Computed values

[r2SCAN+rVV10] GeO8TiZr2 (105) (I-4, tetragonal): surface formation energy = 1.69 J/m²